* hexagonal NbB$_{2}$, +2.4% equibiaxial strain in (10$\bar{1}$0): MACE-MPA-0 (machine-learned potential) atomic volume 9.9 Å³/atom
* Al$_{2}$Ga$_{2}$SnO$_{8}$ [No. 12]: PBEsol atomic volume 11.2 Å³/atom
* Au$_{2}$SnSb$_{2}$ [No. 166], +1.5% equibiaxial strain in (0001): r2SCAN atomic volume 24.3 Å³/atom
* Sc6C [P-31m]: r2SCAN atomic volume 22.4 Å³/atom
* W$_{2}$Nb$_{2}$C$_{3}$ [No. 12]: r2SCAN atomic volume 12.0 Å³/atom
* SrAu3Ni2 [P6/mmm]: r2SCAN+rVV10 atomic volume 18.1 Å³/atom
* ZrVCu$_{2}$Ga$_{4}$ [No. 99], under uniaxial strain of +3% in the [100] direction: r2SCAN atomic volume 15.3 Å³/atom
* La2Pt3Ag3 [Amm2], +1.2% biaxial strain in the (001) plane: r2SCAN atomic volume 21.5 Å³/atom
* Ta$_{3}$W$_{3}$Cr$_{2}$ [No. 71]: r2SCAN atomic volume 15.6 Å³/atom
* InAl$_{2}$B$_{2}$As$_{5}$ [No. 1], ordered, space group Cm, 37% unlike pairs: MACE-MPA-0 (machine-learned potential) atomic volume 20.5 Å³/atom
* WCr$_{10}$ [No. 12], +0.5% equibiaxial strain in (010): PBEsol atomic volume 11.7 Å³/atom
* ScHOSe [No. 11]: PBEsol atomic volume 14.0 Å³/atom
* C$_{4}$H$_{6}$N$_{4}$O$_{3}$Se$_{2}$ [No. 2], pressurized to 1 GPa: r2SCAN+D3(BJ) atomic volume 10.5 Å³/atom
* Ni$_{3}$HgAlGa [No. 47], +1% equibiaxial strain in (001): PBEsol atomic volume 12.9 Å³/atom
* URhGa5 [P4/mmm]: HSE06 atomic volume 17.6 Å³/atom
* Li$_{2}$PbSn [No. 216]: SevenNet-0 (machine-learned potential) atomic volume 24.1 Å³/atom